Simulation summary

| Compound | Symmetry | Case | Functional | Remark | Surface energy [J/m2] |
|---|---|---|---|---|---|
| Be₉Cu₂Pt | P4̄m2 | (211) face | r²SCAN | - | 2.32 |
| ordered Sn₀.₅Ge₀.₅Te₀.₅Se₀.₅ | Pmc2₁ | (001) face | r2SCAN+rVV10 | - | 0.28 |
| TlO₂H | R3m | (0001) face | r2SCAN+rVV10 | may be polar | 0.48 |
| VCu₃O₄ | I4̄2m | (112) face | r2SCAN+rVV10 | - | 0.64 |
| MoB₄ | P3̄m1 | (011̄3) face | r2SCAN+rVV10 | - | 3.01 |
| AlAsO₄ | P2/c | (110) face | r2SCAN+rVV10 | - | 1.55 |
| Zn₂Ge₃O₈ | Cmc2₁ | (130) face | r²SCAN | - | 1.18 |
| AuCa₃ | Pnma | (010) face | r²SCAN | - | 0.53 |